Calculated properties

single gas-phase pair of neutral Li and Lu atoms, lowest electronic state found, relative to the separate atoms
functional: scalar-relativistic ωB97M-V
remark: not checked against measurements
two-body interaction energy at 0.9 Å separation: 49.88 eV
two-body interaction energy at 1 Å separation: 32.80 eV
two-body interaction energy at 1.1 Å separation: 21.73 eV
two-body interaction energy at 1.2 Å separation: 14.56 eV
two-body interaction energy at 1.3 Å separation: 9.921 eV
two-body interaction energy at 1.4 Å separation: 6.900 eV

single gas-phase pair of neutral V and Rb atoms, lowest electronic state found, relative to the separate atoms
functional: scalar-relativistic r²SCAN
remark: not checked against measurements; r2SCAN's free V atom has a configuration that isn't the lowest in CCSD(T)
two-body interaction energy at 2.6 Å separation: -0.075 eV
two-body interaction energy at 2.8 Å separation: -0.350 eV

single gas-phase pair of neutral P and Ir atoms, lowest electronic state found, relative to the separate atoms
functional: scalar-relativistic Hartree-Fock
remark: not checked against measurements
two-body interaction energy at 0.25 Å separation: 10685.7 eV
two-body interaction energy at 0.3 Å separation: 6828.2 eV
two-body interaction energy at 0.35 Å separation: 4583.4 eV
two-body interaction energy at 0.4 Å separation: 3184.6 eV
two-body interaction energy at 0.45 Å separation: 2256.1 eV
two-body interaction energy at 0.5 Å separation: 1626.5 eV

single gas-phase pair of neutral N and Fe atoms, lowest electronic state found, relative to the separate atoms
functional: scalar-relativistic ωB97M-V
remark: not checked against measurements
two-body interaction energy at 0.4 Å separation: 747.7 eV
two-body interaction energy at 0.45 Å separation: 538.9 eV
two-body interaction energy at 0.5 Å separation: 386.7 eV
two-body interaction energy at 0.6 Å separation: 195.7 eV
two-body interaction energy at 0.7 Å separation: 101.1 eV
two-body interaction energy at 0.8 Å separation: 53.54 eV

single gas-phase pair of neutral Na and Y atoms, lowest electronic state found, relative to the separate atoms
functional: scalar-relativistic Hartree-Fock
remark: not checked against measurements
two-body interaction energy at 1.1 Å separation: 60.20 eV
two-body interaction energy at 1.2 Å separation: 42.88 eV
two-body interaction energy at 1.3 Å separation: 30.61 eV
two-body interaction energy at 1.4 Å separation: 21.89 eV
two-body interaction energy at 1.5 Å separation: 15.77 eV
two-body interaction energy at 1.6 Å separation: 11.30 eV

single gas-phase pair of neutral Ti and Au atoms, lowest electronic state found, relative to the separate atoms
functional: scalar-relativistic MP2
remark: not checked against measurements
two-body interaction energy at 1 Å separation: 155.6 eV
two-body interaction energy at 1.1 Å separation: 97.28 eV
two-body interaction energy at 1.2 Å separation: 61.08 eV
two-body interaction energy at 1.3 Å separation: 38.41 eV
two-body interaction energy at 1.4 Å separation: 23.87 eV
two-body interaction energy at 1.5 Å separation: 14.58 eV

single gas-phase pair of neutral Se and La atoms, lowest electronic state found, relative to the separate atoms
functional: scalar-relativistic MP2
remark: not checked against measurements
two-body interaction energy at 0.4 Å separation: 5178.3 eV
two-body interaction energy at 0.45 Å separation: 3656.9 eV
two-body interaction energy at 0.5 Å separation: 2676.8 eV
two-body interaction energy at 0.6 Å separation: 1539.2 eV
two-body interaction energy at 0.8 Å separation: 555.6 eV
two-body interaction energy at 0.9 Å separation: 349.0 eV

single gas-phase pair of neutral Al and Kr atoms, lowest electronic state found, relative to the separate atoms
functional: scalar-relativistic Hartree-Fock
remark: not checked against measurements
two-body interaction energy at 1.8 Å separation: 6.452 eV
two-body interaction energy at 2 Å separation: 3.554 eV
two-body interaction energy at 2.2 Å separation: 2.072 eV
two-body interaction energy at 2.4 Å separation: 1.259 eV
two-body interaction energy at 2.6 Å separation: 0.781 eV
two-body interaction energy at 2.8 Å separation: 0.486 eV

single gas-phase pair of neutral S and Ir atoms, lowest electronic state found, relative to the separate atoms
functional: scalar-relativistic Hartree-Fock
remark: not checked against measurements
two-body interaction energy at 0.3 Å separation: 7228.0 eV
two-body interaction energy at 0.35 Å separation: 4848.7 eV
two-body interaction energy at 0.4 Å separation: 3362.0 eV
two-body interaction energy at 0.45 Å separation: 2375.9 eV
two-body interaction energy at 0.5 Å separation: 1711.6 eV
two-body interaction energy at 0.6 Å separation: 947.6 eV

single gas-phase pair of neutral K and Rb atoms, lowest electronic state found, relative to the separate atoms
functional: scalar-relativistic ωB97M-V
remark: not checked against measurements
two-body interaction energy at 0.25 Å separation: 7717.4 eV
two-body interaction energy at 0.3 Å separation: 5049.0 eV
two-body interaction energy at 0.35 Å separation: 3506.4 eV
two-body interaction energy at 0.4 Å separation: 2521.8 eV
two-body interaction energy at 0.45 Å separation: 1791.0 eV
two-body interaction energy at 0.5 Å separation: 1302.7 eV

an isolated pair of neutral F and Sb atoms, lowest electronic state found, relative to the separate atoms
functional: scalar-relativistic PBE0
remark: not checked against measurements
two-body interaction energy at 0.2 Å separation: 8426.9 eV
two-body interaction energy at 0.25 Å separation: 5186.9 eV
two-body interaction energy at 0.3 Å separation: 3412.1 eV
two-body interaction energy at 0.35 Å separation: 2376.4 eV
two-body interaction energy at 0.4 Å separation: 1711.8 eV
two-body interaction energy at 0.45 Å separation: 1245.5 eV

single gas-phase pair of neutral Ne and V atoms, lowest electronic state found, relative to the separate atoms
functional: scalar-relativistic Hartree-Fock
remark: not checked against measurements
two-body interaction energy at 0.4 Å separation: 1006.4 eV
two-body interaction energy at 0.45 Å separation: 717.6 eV
two-body interaction energy at 0.5 Å separation: 515.5 eV
two-body interaction energy at 0.6 Å separation: 281.7 eV
two-body interaction energy at 0.7 Å separation: 167.0 eV
two-body interaction energy at 0.8 Å separation: 107.1 eV